Q: What does ωB97M-V without VV10//ωB97X-D3(BJ) give for gaseous W(CF3)F5 (name: pentafluoro(trifluoromethyl)tungsten) (remark: not checked against measurements)?
A: The mean static electronic polarizability is 9.29 Å³.

Task: estimate the ωB97M-V without VV10//ωB97X-D3(BJ) result for gaseous Ga(OSiH3) (name: (siloxo)gallium) (remark: not checked against measurements).
Answer: mean static electronic polarizability 9.45 Å³

Task: estimate the ωB97M-V without VV10//ωB97X-D3(BJ) result for gaseous Zn(iBu) (name: isobutylzinc) (remark: not checked against measurements).
Answer: mean static electronic polarizability 13.8 Å³

Q: What does ωB97M-V without VV10//ωB97X-D3(BJ) give for gaseous BiI2 (name: bismuth diiodide) (remark: not checked against measurements)?
A: The mean static electronic polarizability is 18.0 Å³.

Task: estimate the ωB97M-V without VV10//ωB97X-D3(BJ) result for gaseous SnFBr2 (name: dibromofluorotin) (remark: not checked against measurements).
Answer: mean static electronic polarizability 12.9 Å³

Q: What does ωB97M-V without VV10//ωB97X-D3(BJ) give for gaseous AlCl(NH2) (name: amidochloroaluminium) (remark: not checked against measurements)?
A: The mean static electronic polarizability is 8.62 Å³.

Task: estimate the ωB97M-V without VV10//ωB97X-D3(BJ) result for gaseous Cu(dmap)2 (name: bis(1-dimethylamino-2-propoxo)copper) (remark: not checked against measurements).
Answer: mean static electronic polarizability 26.0 Å³

Task: estimate the ωB97M-V without VV10//ωB97X-D3(BJ) result for gaseous Si(NHtBu)2 (name: bis(tert-butylamido)silicon) (remark: not checked against measurements).
Answer: mean static electronic polarizability 22.4 Å³

Q: What does ωB97M-V without VV10//ωB97X-D3(BJ) give for gaseous ZrBr (name: zirconium monobromide) (remark: not checked against measurements; a ground state's spin is unsure)?
A: The mean static electronic polarizability is 18.8 Å³.

Q: What does ωB97M-V without VV10//ωB97X-D3(BJ) give for gaseous Sn(vinyl)3 (name: trivinyltin) (remark: not checked against measurements)?
A: The mean static electronic polarizability is 18.0 Å³.

Task: estimate the ωB97M-V without VV10//ωB97X-D3(BJ) result for gaseous CoH (name: cobalt monohydride) (remark: not checked against measurements).
Answer: mean static electronic polarizability 6.48 Å³

Task: estimate the ωB97M-V without VV10//ωB97X-D3(BJ) result for gaseous RuF(NH2) (name: amidofluororuthenium) (remark: not checked against measurements).
Answer: mean static electronic polarizability 7.04 Å³

Task: estimate the ωB97M-V without VV10//ωB97X-D3(BJ) result for gaseous SiFI (name: fluoroiodosilylene) (remark: not checked against measurements).
Answer: mean static electronic polarizability 9.88 Å³

Q: What does ωB97M-V without VV10//ωB97X-D3(BJ) give for gaseous NbO(OH) (name: hydroxooxoniobium) (remark: not checked against measurements)?
A: The mean static electronic polarizability is 10.2 Å³.

Task: estimate the ωB97M-V without VV10//ωB97X-D3(BJ) result for gaseous PbOCl2 (name: dichlorooxolead) (remark: not checked against measurements).
Answer: mean static electronic polarizability 11.4 Å³

Q: What does ωB97M-V without VV10//ωB97X-D3(BJ) give for gaseous Se(NH2)(NEtMe) (name: amido(ethylmethylamido)selenium) (remark: not checked against measurements)?
A: The mean static electronic polarizability is 12.7 Å³.